Calculated properties

tetragonal MgAg2SiS4 (I-42m, no. 121) | SCAN+rVV10 | average volume per atom: 21.2 A^3/atom
hexagonal scandium rhodium silicide (ScRhSi) (P-62m, no. 189) | r²SCAN | average volume per atom: 15.7 A^3/atom